Computed values

Compound & Case & Method & Remark & Solute segregation energy, referenced to a substitutional site in bulk Al (negative values favour segregation) [eV] \\
\hline
Zr at the Σ5 (310)[001] symmetric tilt grain boundary in fcc Al & substituting on the most compressed Al site, one solute atom per 1.01 nm² & DFT-r2SCAN & this method missed its lab check; may depend on the cell's size & 0.03 \\